Calculated properties

compound  space group  system  method  remark  result
CsScH2P2O8  P21/c  +4.5% uniaxial strain along [100], other dimensions held  r2SCAN+D3(BJ)  -  lowest zone-center optical phonon frequency (negative if imaginary) 34.40 1/cm; direction-averaged optical dielectric constant 2.696; long-wavelength refractive index n_∞ averaged over polarisation directions 1.642
rubidium sodium phosphide (Rb2NaP)  P6_3/mmc  -  DFT-r2SCAN  -  lowest zone-center optical phonon frequency (negative if imaginary) 55.86 1/cm
Sc2GeO4  Fd-3m  -  DFT-PBEsol  -  lowest zone-center optical phonon frequency (negative if imaginary) 138.4 1/cm
Ga3Al2N2Sb3  I-4m2  -  MACE-MPA-0 (machine-learned potential)  doubtful: it relaxed to a cell whose proportions differ from the given one's by over 8%  lowest zone-center optical phonon frequency (negative if imaginary) 23.77 1/cm
LaYSbBi  R3m  -  DFT-PBEsol  -  lowest zone-center optical phonon frequency (negative if imaginary) 94.99 1/cm
tin gallium sulfide (Sn4GaS8)  F-43m  -  PET-OMat-S (machine-learned potential)  -  lowest zone-center optical phonon frequency (negative if imaginary) 47.06 1/cm
sodium uranium oxide (Na4UO5)  I4/m  +0.75% axial strain in the [001] direction  DFT-r2SCAN  -  lowest zone-center optical phonon frequency (negative if imaginary) 121.7 1/cm; direction-averaged optical dielectric constant 3.313; long-wavelength refractive index n_∞ averaged over polarisation directions 1.820; optical birefringence (extraordinary minus ordinary) 0.090
Pd-Li compound Pd7Li3  C2/m  -  PET-OMat-S (machine-learned potential)  -  lowest zone-center optical phonon frequency (negative if imaginary) 53.08 1/cm
W-Ni compound WNi  Pmma  -  BLYP  -  lowest zone-center optical phonon frequency (negative if imaginary) 52.72 1/cm
Zr-Zn-Al compound Zr2ZnAl  Pmmm  -  DFT (LDA)  -  lowest zone-center optical phonon frequency (negative if imaginary) 125.8 1/cm
Ag2ClI  P3m1  +0.5% axial strain in the [11-20] direction  DFT-PBEsol  -  lowest zone-center optical phonon frequency (negative if imaginary) 16.73 1/cm
ZnInPTe  R3m  -  BLYP  -  lowest zone-center optical phonon frequency (negative if imaginary) 50.03 1/cm
mercury gallium telluride (HgGaTe2)  I4/mcm  -  DFT-PBEsol  -  lowest zone-center optical phonon frequency (negative if imaginary) -26.48 1/cm
Nb-Ir-Co compound NbIr2Co  Amm2  -  MACE-MPA-0 (machine-learned potential)  -  lowest zone-center optical phonon frequency (negative if imaginary) 94.60 1/cm
SmSc2O4Cl  P4/mmm  -  SevenNet-l3i5 (machine-learned potential)  -  lowest zone-center optical phonon frequency (negative if imaginary) -104.9 1/cm
V-Ta-Ir compound V2TaIr9  P4/mmm  -  SevenNet-0 (machine-learned potential)  -  lowest zone-center optical phonon frequency (negative if imaginary) 54.07 1/cm
Y-Pt-Au compound YPtAu4  F-43m  -  SevenNet-l3i5 (machine-learned potential)  -  lowest zone-center optical phonon frequency (negative if imaginary) -45.34 1/cm
Fe-Mn-Ni compound Fe6Mn5Ni  Immm  -  MACE-MPA-0 (machine-learned potential)  -  lowest zone-center optical phonon frequency (negative if imaginary) 105.6 1/cm
BaPtSi3  I4mm  -1.5% biaxial strain in the (001) plane  PET-OMAD-S (machine-learned potential)  -  lowest zone-center optical phonon frequency (negative if imaginary) 116.1 1/cm
ZnHg4SeTe4  Imm2  -  Stillinger-Weber (force field)  -  lowest zone-center optical phonon frequency (negative if imaginary) 29.75 1/cm
TiMn4Mo  F-43m  -  DFT-HSE06  -  lowest zone-center optical phonon frequency (negative if imaginary) 118.5 1/cm
Rb2CdGeO4  I-4  -  DFT-PBEsol  -  lowest zone-center optical phonon frequency (negative if imaginary) 65.88 1/cm; direction-averaged optical dielectric constant 3.383; long-wavelength refractive index n_∞ averaged over polarisation directions 1.839; optical birefringence (extraordinary minus ordinary) -0.038
strontium zirconium selenide (Sr3Zr2Se7)  I4/mmm  -  PET-OMat-S (machine-learned potential)  -  lowest zone-center optical phonon frequency (negative if imaginary) -55.67 1/cm
chromium zirconium niobium nitride (CrZr2NbN4)  I-4m2  -  PET-OMat-S (machine-learned potential)  -  lowest zone-center optical phonon frequency (negative if imaginary) 87.79 1/cm